{"compound": "HfRuIr₂Ga₂ intermetallic", "space_group": "P-3m1, No. 164", "method": "r2SCAN+rVV10", "calculated density [g/cc]": 15.13, "energy above the convex hull of competing phases [meV/atom]": 33, "E_coh per atom [eV per atom]": 6.48, "density of states at the Fermi level [per eV per atom]": 0.20}
{"compound": "TaReB", "space_group": "Pmma", "method": "r2SCAN", "calculated density [g/cc]": 16.78, "energy above the convex hull of competing phases [meV/atom]": 11, "E_coh per atom [eV per atom]": 7.86, "density of states at the Fermi level [per eV per atom]": 0.36}
{"compound": "gallium molybdenum selenide Ga₃Mo₂Se₇", "space_group": "P-6, No. 174", "method": "r2SCAN+rVV10", "calculated density [g/cc]": 5.61, "energy above the convex hull of competing phases [meV/atom]": 14, "E_coh per atom [eV per atom]": 4.04}
{"compound": "yttrium sulfide Y₃S₄", "space_group": "Pm-3m, No. 221", "method": "r2SCAN", "calculated density [g/cc]": 3.98, "energy above the convex hull of competing phases [meV/atom]": 94, "E_coh per atom [eV per atom]": 5.74, "density of states at the Fermi level [per eV per atom]": 0.20}
{"compound": "RhPtAl₂ intermetallic", "space_group": "Fm-3m, No. 225", "method": "PBEsol", "calculated density [g/cc]": 10.64, "density of states at the Fermi level [per eV per atom]": 0.63}
{"compound": "BiNF", "space_group": "R3m, No. 160", "method": "r2SCAN+rVV10", "calculated density [g/cc]": 9.13, "energy above the convex hull of competing phases [meV/atom]": 745, "E_coh per atom [eV per atom]": 3.20, "density of states at the Fermi level [per eV per atom]": 0.25}
{"compound": "YAgCu4O8", "space_group": "I-4", "method": "r2SCAN", "calculated density [g/cc]": 6.34, "energy above the convex hull of competing phases [meV/atom]": 10, "E_coh per atom [eV per atom]": 4.44}
{"compound": "cesium rubidium indium antimonide CsRbInSb₂", "space_group": "Cmcm, No. 63", "method": "r2SCAN+rVV10", "calculated density [g/cc]": 4.59, "energy above the convex hull of competing phases [meV/atom]": 31, "E_coh per atom [eV per atom]": 2.50}
{"compound": "calcium indium selenide CaIn₃Se₄", "space_group": "Pm-3m, No. 221", "method": "r2SCAN+rVV10", "calculated density [g/cc]": 5.78, "E_coh per atom [eV per atom]": 3.61, "density of states at the Fermi level [per eV per atom]": 0.395}
{"compound": "WTc intermetallic", "space_group": "P4₂/mmc, No. 131", "method": "r2SCAN", "calculated density [g/cc]": 15.33, "energy above the convex hull of competing phases [meV/atom]": 90, "E_coh per atom [eV per atom]": 7.02, "density of states at the Fermi level [per eV per atom]": 0.95}
{"compound": "palladium dioxide (PdO₂)", "space_group": "Pnnm, No. 58", "experimental value": "PdO2 (rutile, P42/mnm): density = 7.44 g/cm³ (powder, pycnometric)", "method": "rev-vdW-DF2", "calculated density [g/cc]": 7.23, "energy above the convex hull of competing phases [meV/atom]": -29}
{"compound": "magnesium iron palladium oxide MgFe₂PdO₆", "space_group": "R3, No. 146", "method": "r2SCAN+U", "calculated density [g/cc]": 5.44, "energy above the convex hull of competing phases [meV/atom]": 32}
{"compound": "beta-tin monoselenide", "experimental value": "SnSe (orthorhombic, Pnma): density = 6.18 g/cm³", "method": "rev-vdW-DF2", "calculated density [g/cc]": 6.13, "energy above the convex hull of competing phases [meV/atom]": 10}
{"compound": "SrPo3", "space_group": "I4/mmm", "method": "r2SCAN", "calculated density [g/cc]": 7.44, "energy above the convex hull of competing phases [meV/atom]": 207, "density of states at the Fermi level [per eV per atom]": 0.72}
{"compound": "V3NiB5", "space_group": "Cmcm", "method": "r2SCAN", "calculated density [g/cc]": 5.89, "density of states at the Fermi level [per eV per atom]": 0.433}
{"compound": "YMnGa intermetallic", "space_group": "P-62m, No. 189", "method": "r2SCAN", "calculated density [g/cc]": 5.74, "energy above the convex hull of competing phases [meV/atom]": -9, "E_coh per atom [eV per atom]": 3.91, "density of states at the Fermi level [per eV per atom]": 0.42}
{"compound": "Y3BiMgSe3", "space_group": "Pm-3m", "method": "r2SCAN+rVV10", "calculated density [g/cc]": 5.95, "energy above the convex hull of competing phases [meV/atom]": 146, "E_coh per atom [eV per atom]": 4.74, "density of states at the Fermi level [per eV per atom]": 0.35}
{"compound": "KNa₃InGa₃BiSb₁₅", "space_group": "Pm, No. 6", "method": "r2SCAN+rVV10", "calculated density [g/cc]": 5.44, "energy above the convex hull of competing phases [meV/atom]": 12}
{"compound": "AlSi₈As", "space_group": "Pmn2₁, No. 31", "method": "r2SCAN+rVV10", "calculated density [g/cc]": 2.63, "energy above the convex hull of competing phases [meV/atom]": 40, "E_coh per atom [eV per atom]": 4.62}
{"compound": "zirconium selenite (Zr(SeO₃)₂)", "space_group": "P2₁/c, No. 14", "experimental value": "Zr(SeO3)2 (phase not stated): density = 4.3 g/cm³", "method": "r2SCAN+rVV10", "calculated density [g/cc]": 4.13, "energy above the convex hull of competing phases [meV/atom]": -51, "E_coh per atom [eV per atom]": 4.98}
{"compound": "Nb₂MoSb₃Te₄", "space_group": "I-42m, No. 121", "method": "r2SCAN+rVV10", "calculated density [g/cc]": 8.26, "E_coh per atom [eV per atom]": 4.10}
{"compound": "cadmium tantalum nitride Cd₂TaN₃", "space_group": "Cmc2₁, No. 36", "method": "r2SCAN", "calculated density [g/cc]": 8.06, "energy above the convex hull of competing phases [meV/atom]": 130, "E_coh per atom [eV per atom]": 4.50}
{"compound": "copper zinc iron sulfide Cu₁₅Zn₂₀FeS₃₆", "space_group": "P3m1, No. 156", "method": "r2SCAN", "calculated density [g/cc]": 4.31, "energy above the convex hull of competing phases [meV/atom]": 22, "E_coh per atom [eV per atom]": 3.43, "density of states at the Fermi level [per eV per atom]": 0.40}
{"compound": "CdIn₂SiN₄", "space_group": "Pmn2₁, No. 31", "method": "r2SCAN", "calculated density [g/cc]": 6.48, "energy above the convex hull of competing phases [meV/atom]": 16, "E_coh per atom [eV per atom]": 4.12}
{"compound": "NaBiSnB₁₂C₇N₁₂H₁₆", "space_group": "P1, No. 1", "method": "r2SCAN+rVV10", "calculated density [g/cc]": 2.50, "energy above the convex hull of competing phases [meV/atom]": 34, "E_coh per atom [eV per atom]": 5.38}
{"compound": "Zr₃Si₄Se", "space_group": "Pmmn, No. 59", "method": "r2SCAN", "calculated density [g/cc]": 5.45, "energy above the convex hull of competing phases [meV/atom]": 9, "E_coh per atom [eV per atom]": 5.72, "density of states at the Fermi level [per eV per atom]": 0.28}
{"compound": "Li2BaCd4", "space_group": "I4/mmm", "method": "r2SCAN", "calculated density [g/cc]": 5.78, "energy above the convex hull of competing phases [meV/atom]": 23, "E_coh per atom [eV per atom]": 1.64, "density of states at the Fermi level [per eV per atom]": 0.45}
{"compound": "Au3NbTe4", "space_group": "P2", "method": "r2SCAN+rVV10", "calculated density [g/cc]": 8.07, "energy above the convex hull of competing phases [meV/atom]": 173, "E_coh per atom [eV per atom]": 3.60, "density of states at the Fermi level [per eV per atom]": 0.18}
{"compound": "WBeC2", "space_group": "I-42d", "method": "r2SCAN", "calculated density [g/cc]": 7.99, "E_coh per atom [eV per atom]": 6.26, "density of states at the Fermi level [per eV per atom]": 0.027}
{"compound": "tin tantalum sulfide SnTaS₂", "space_group": "P6₃/mmc, No. 194", "experimental value": "density = 7.31 g/cm³ (density from cell, neutron powder diffraction)", "method": "r2SCAN+rVV10", "calculated density [g/cc]": 7.29, "energy above the convex hull of competing phases [meV/atom]": -19, "E_coh per atom [eV per atom]": 5.46, "density of states at the Fermi level [per eV per atom]": 0.24}
{"compound": "silver metasilicate (Ag₂SiO₃)", "space_group": "P2₁/c, No. 14", "experimental value": "Ag2SiO3 (orthorhombic, P212121): density = 6070 kg/m³", "method": "r2SCAN", "calculated density [g/cc]": 6.01, "energy above the convex hull of competing phases [meV/atom]": 34, "E_coh per atom [eV per atom]": 4.71}
{"compound": "magnesium antimonide (Mg₃Sb₂)", "space_group": "I-42d, No. 122", "experimental value": "Mg3Sb2 (α, P-3m1): density = 4.088 g/cm³", "method": "r2SCAN+rVV10", "calculated density [g/cc]": 3.60, "energy above the convex hull of competing phases [meV/atom]": 6, "E_coh per atom [eV per atom]": 2.69}